First-principles data

## LiCd4As3 (R-3m, #166)
r²SCAN results
calculated bandgap energy: 0.00 eV

## MgGeIrO6 (P-31c, #163)
HSE06 results
calculated bandgap energy: 1.55 eV

## Hf3Fe8Ge (R3m, #160)
HSE06 results
calculated bandgap energy: 0.00 eV

## CaCu6Ge2 (P4/mmm, #123)
HSE06 results
calculated bandgap energy: 0.00 eV